Calculated properties

[the RPA on a reaction (on r2SCAN's orbitals, with some energies from r2SCAN+U)] NiO3Te [Pnma] (remark: from its rivals): mean discharge potential against lithium with a lower cut-off of 1.5 V from the random-phase approximation (RPA) = 2.04 V